First-principles data

1. Mg<sub>2</sub>Ag<sub>2</sub>SiO<sub>5</sub> [C2, No. 5]: DFT (r2SCAN) calculated direct band gap 1.23 eV
2. tetragonal InTlTe<sub>2</sub>: hybrid DFT (HSE06) calculated direct band gap 1.08 eV
3. NbOF [R-3m, No. 166]: DFT (r2SCAN) calculated direct band gap 0.94 eV
4. SrAl2ZrO6 [P-1]: DFT (r2SCAN) calculated direct band gap 5.51 eV
5. NbSc<sub>2</sub>O<sub>5</sub> [P2<sub>1</sub>/c, No. 14]: DFT (r2SCAN) calculated direct band gap 0.76 eV
6. Al<sub>2</sub>Ge<sub>2</sub>O<sub>7</sub> [P-1, No. 2]: hybrid DFT (HSE06) calculated direct band gap 5.35 eV
7. InCs<sub>5</sub>Te<sub>4</sub> [I-42m, No. 121]: r2SCAN+rVV10 calculated direct band gap 2.17 eV
8. LaFeN2 [I-42d]: hybrid DFT (HSE06) calculated direct band gap 2.25 eV
9. ZnBe2S3 [P21]: r2SCAN+rVV10 calculated direct band gap 4.14 eV
10. ScSiO<sub>3</sub> [C2/m, No. 12]: DFT (r2SCAN) calculated direct band gap 4.03 eV
11. Co3(AsO4)2 [P-1]: r2SCAN+U calculated direct band gap 2.92 eV
12. Fe<sub>6</sub>Ca<sub>2</sub>O<sub>11</sub> [R-3m, No. 166]: hybrid DFT (HSE06) calculated direct band gap 4.13 eV, theoretical density 3.50 g/cm^3, energy above the convex hull of competing phases 72 meV/atom
13. AgCd2(PO4)2 [I4cm]: hybrid DFT (HSE06) calculated direct band gap 2.10 eV
14. In<sub>2</sub>Cd<sub>3</sub>S<sub>6</sub> [R3, No. 146]: hybrid DFT (HSE06) calculated direct band gap 2.28 eV
15. Sr2MoO5 [P212121]: DFT (r2SCAN) calculated direct band gap 3.37 eV
16. Sc<sub>2</sub>Zn<sub>2</sub>O<sub>5</sub> [P2<sub>1</sub>, No. 4]: DFT (r2SCAN) calculated direct band gap 1.76 eV
17. RuSr<sub>2</sub>IO<sub>6</sub> [Pmn2<sub>1</sub>, No. 31]: DFT (r2SCAN) calculated direct band gap 1.35 eV
18. Mn<sub>2</sub>SiO<sub>4</sub> [R-3, No. 148]: hybrid DFT (HSE06) calculated direct band gap 4.02 eV
19. PmP<sub>2</sub>O<sub>6</sub>Br [C2/m, No. 12]: r2SCAN+rVV10 (remark: 4f levels left out) calculated direct band gap 5.34 eV
20. Si5C2F12 [P-43m]: hybrid DFT (HSE06) calculated direct band gap 7.85 eV
21. Sn<sub>2</sub>YS<sub>3</sub>Cl [Cm, No. 8]: hybrid DFT (HSE06) calculated direct band gap 2.31 eV, calculated band gap in the presence of spin-orbit coupling 2.03 eV
22. Bi4As2S3 [Pnma]: HSE06+D3 calculated direct band gap 0.55 eV, theoretical density 7.60 g/cm^3
23. LaBN<sub>2</sub> [R-3c, No. 167]: hybrid DFT (HSE06) calculated direct band gap 3.08 eV
24. VWS8 [P1, #1]: r2SCAN+D4 calculated direct band gap 0.11 eV